Simulation summary

CrMg5Se6 (No. 12) by DFT (r2SCAN) → Weiss temperature -0.097 K
CuLuSb2 (No. 129) by DFT (r2SCAN) → magnitude of e²qQ/h at the Cu site 0.788 MHz, highest ν_NQR(Cu) 0.394 MHz
Ru4ScB4 (No. 142) by DFT (r2SCAN) → Sc-site Vzz -2.54 ×10²¹ V/m², electric field gradient asymmetry η at the scandium nucleus 0.17, magnitude of e²qQ/h at the Sc site 13.5 MHz, highest ν_NQR(Sc) 2.89 MHz, Ru-site Vzz -6.18 ×10²¹ V/m², electric field gradient asymmetry η at the ruthenium nucleus 0.70
Rh5InAl4 (P4/mmm) by DFT (r2SCAN) → elastic stiffness constant C11 359 GPa, elastic stiffness constant C12 109 GPa, elastic stiffness constant C13 145 GPa, elastic stiffness constant C33 299 GPa, elastic stiffness constant C44 105 GPa, elastic stiffness constant C66 103 GPa
protactinium diphosphide (PaP2) (No. 129) by DFT (r2SCAN) → bulk elastic modulus 129 GPa
AuZrB (No. 63) by DFT (r2SCAN) → reflectivity at 450 nm 46 %, reflectivity at 550 nm 45 %, reflectivity at 633 nm 51 %, reflectivity at 650 nm 52 %
Ba2Cu2IrO6 (R-3m) by DFT (r2SCAN) → mass density 7.34 g cm⁻³
BiSc2 (No. 129) by DFT (r2SCAN) → ε2 at 3 eV excluding the intraband (Drude) term 13, ε2 at 5 eV excluding the intraband (Drude) term 9.3
Zr10GeSb6 (P-31m) by DFT (r2SCAN) → N(EF) with SOC 0.55 per eV per atom
HfAg3Y3Se8 (No. 166) by DFT (r2SCAN) → r2SCAN band gap without spin-orbit coupling 1.55 eV
Ga2TeSe4 (I4/m) by r2SCAN+rVV10 → effective mass of holes in the a–b plane 1.3 m0, mh* along c 0.69 m0
GaCuPdNi (No. 119) by DFT (r2SCAN) → Ni–Cu nearest-neighbor distance 2.57 Å, Ni–Ga nearest-neighbor distance 2.57 Å, Pd–Cu nearest-neighbor distance 2.57 Å